BEEF-vdW gives a Rh$_{3}$TaTi$_{2}$(110) slab (space group P4/mmm, no. 123) (8.2-Å-thick slab) a calculated band gap E$_{g}$ of 0.00 eV. GW (G₀W₀@r²SCAN) gives GaSeF (space group Pnnm, no. 58) a calculated minimum direct band gap of 4.496 eV.